DFT results

gas-phase reaction Ir(acac)(cod) + SiH2Cl2 → Ir(SiH2Cl)(acac)(cod)Cl, acac: acetylacetonate, cod: 1,5-cyclooctadiene
functional: ωB97X-D3(BJ)
Si–Cl distance in the product (broken bond): 2.77 angstrom
Mayer bond order (MBO) of the cleaved Si–Cl bond in the product: 0.21
length of the new iridium–silicon bond in the reaction product: 2.37 angstrom
MBO(Ir–Si) for the new bond in the product: 0.84
length of the new iridium–chlorine bond in the reaction product: 2.36 angstrom
MBO(Ir–Cl) for the new bond in the product: 0.77

metathesis reaction SiH2I2 + SiCl(CH3)3 → SiHClI2 + SiH(CH3)3 in the gas phase
functional: ωB97X-D3(BJ)
length of the new silicon–chlorine bond in the first reaction product: 2.03 angstrom
MBO(Si–Cl) for the new bond in the first product: 1.21
Si Hirshfeld charge (first product): 0.25 e
r_Si–H (new bond in product 2): 1.49 angstrom
MBO of the newly formed Si–H bond in product 2: 0.94
Si Hirshfeld charge (product 2): 0.36 e